Simulation summary

Q: What does hybrid DFT (HSE06) give for trigonal SiC (silicon carbide) in P-3m1?
A: The calculated minimum direct energy gap is 2.64 eV and the mass density is 3.20 g/cm3.
When SiC (3C, F-43m) is measured, the smallest direct gap is 6.0 eV (298 K). When SiC (moissanite, hexagonal, Z = 6, P63mc) is measured, the density is 3.218 g/cm³.